compound & case & theory & remark & ETS relative to the separated reactants [eV] \\
\hline
amorphous SiO2 with 4.1 OH per nm² & reaction O-H* + MoCp2H2 → O-MoH(C5H5)2* + H2 (MoCp2H2 = bis(cyclopentadienyl)dihydridomolybdenum), 1.45 nm² cell & r²SCAN+rVV10 & this method missed its lab check on barriers; a higher saddle may lie on the way; one patch of a glass that a learned potential made; the reference surface relaxed to a lower form; the slab has a lower form; the surface rearranged as it relaxed & 0.21 \\